ωB97X-D3(BJ) run on gas-phase abstraction pathway from Nb(CH3)3Cl2 + CH3 to Nb(CH2)(CH3)2Cl2 + CH4 (remark: a species has a lower, rearranged form) finished: Hirshfeld atomic charge of niobium in product 1 = 0.76 e